Computed values

formula, symmetry, system, functional, remark, result
"a single Na adatom on bare θ-TaN(0001), ending in Ta", -, -, r2SCAN+rVV10, this method missed its lab check on barriers; the program warned about an electronic state; the slab's magnetism may be an artefact, activation energy for adatom hopping along the easiest direction 0.024 eV
amorphous Ga-Zn mixed oxide with a molar Ga-to-Zn ratio of 1:1, -, "O atom (neighbours Ga at 1.92 Å (which has 4 O), Ga at 1.93 Å (4 O), Zn at 2.08 Å (4 O), Ga at 2.18 Å (5 O)), sample 3, generated by quenching, no defect introduced, smeared by 1 eV, energy axis anchored to the peak position measured for ZnO", r2SCAN with a full core hole, such values missed their lab check; a learned potential made the glass, "oxygen K-edge XAS onset (0.25 Mb cross-section threshold) 533.29 eV; O K-edge XAS centroid (528–548 eV) 538.23 eV; O K-edge NEXAFS peak position (1st of 2) 535.1 eV; E_peak (O K-edge XAS, 2nd of 2 peaks) 537.2 eV"
amorphous InGaZnO4, -, "O atom (bonded to 1 In, 1 Ga and 2 Zn; 2.88 Å from the defect) at an O vacancy holding one H (charge -1; as H on metal; the missing O was bonded to 3 In and 1 Zn; nearest metals In at 2.1 Å, In at 2.1 Å, In at 2.4 Å, Zn at 2.4 Å and Zn at 3.0 Å)", HSE06 on r2SCAN geometries, "such values missed their lab check; a learned potential made the glass; it may ionize in a larger cell; metals trap two of the electrons, and in HSE06 such forms are almost never as stable as charge +1", ¹⁷O quadrupolar coupling constant C_Q 3.78 MHz
a single Al adatom on Rh(110), -, -, r2SCAN+rVV10, this method missed its lab check on barriers; the slab's magnetism may be an artefact, "activation energy for adatom hopping along the easiest direction 0.221 eV; adatom migration barrier for hopping in the second most favourable direction 1.433 eV; E_a (exchange mechanism, adatom with surface atom) 0.502 eV"
WC, P-6m2, "Cl migration by the interstitial mechanism, at rest Cl takes a site of C and pushes that atom out, in the slowest direction, nearly isotropic", r2SCAN + harmonic transition-state theory, "not checked against measurements; the small cell strains the interstitial, raising its energy; the small cell strains the saddle, raising its energy; a lower path may have been missed; most of the impurity would be trapped at vacancies, so a measured diffusivity would be lower", "log₁₀[D(100 °C)/(m² s⁻¹)] -73.0; log₁₀[D(400 °C)/(m² s⁻¹)] -43.5; log₁₀[D(800 °C)/(m² s⁻¹)] -29.8; activation energy for diffusion from the Arrhenius slope at 400 °C 4.90 eV; log10 D_0 (D_0 in m²/s, T = 400 °C) -6.8"
"hydroxylated wurtzite ZnO(0001), with 5.6 bridging OH per nm²", -, "Ga atom (in C4H10Ga; bonded to 2 C, and to 2 O of the surface) of reacted GaEt3 (split into C4H10Ga (on O) and C2H5 (on Zn)), coverage 0.92 per nm²", r2SCAN ΔSCF on r2SCAN+rVV10 geometries, "its lab check passed, but had no case like this; the slab has an unscreened polarization field; the slab's own field lowers the top's lines by roughly 0.2 eV against the substrate's; its calibration, in a metal, may not carry over; other products may be lower", "Ga 2p3/2 core ionization energy (relative to the vacuum level of the surface with no adsorbate, calibrated using one experimental peak) 1119.80 eV"
S-decorated V_O near the interface between the (100) face of orthorhombic Hf0.5Zr0.5O2 and amorphous SiO2, -, "0.7 Å deep in the o-phase Hf0.5Zr0.5O2, relative to interface 1", HSE, one site in one model; the defect moves or rebonds away from this site, "total spin moment in charge state +6 0.00 μB; S–O bond length, the shortest bond of the S atom, in charge state +6 1.501 angstrom; IAO charge of the S atom, charge state +6 1.76 e"
clean MgO(100), -, "Cl atom (bonded to Si, and to Mg of the surface; Cl-Si 2.29 Å, Cl-surface Mg 2.49 Å; one of 2 alike) of intact adsorbed SiHCl3, surface concentration Γ = 0.71 nm⁻²", PBEsol ΔSCF on r2SCAN+rVV10 geometries, not checked against measurements; a bond of the surface opens, "E_B(Cl 2p3/2) − E_B(Cl 2p3/2, Cl bonded to Si in SiHCl3 gas) -3.36 eV"